a-In-Ga-O (In:Ga = 2:1) containing an H_i defect (180-atom cell, configuration 7) was studied in HISS + transition-state theory with r2SCAN prefactors (remark: a learned potential made the glass; the activation energy is too high, to judge by measurements), where its log10 of the defect's diffusivity in cm²/s (charge +1, at 100 °C) equals -22.9, its log10 of the defect's diffusivity in cm²/s (charge +1, at 200 °C) equals -18.1, its log10 of the defect's diffusivity in cm²/s (charge +1, at 300 °C) equals -15.0 and its log10 of the defect's diffusivity in cm²/s (charge +1, at 400 °C) equals -12.8.
Within HISS + transition-state theory with r2SCAN prefactors, interstitial H in amorphous InGaZnO4 (cooled at 3 K/ps) (168-atom sample no. 1) (remark: a learned potential made the glass; the activation energy is too high, to judge by measurements; corrected for the glass's own relaxation) is found to have a log10 of the defect's diffusivity in cm²/s (charge +1, at 100 °C) of -20.2, a log10 of the defect's diffusivity in cm²/s (charge +1, at 200 °C) of -16.2, a log10 of the defect's diffusivity in cm²/s (charge +1, at 300 °C) of -13.5 and a log10 of the defect's diffusivity in cm²/s (charge +1, at 400 °C) of -11.6.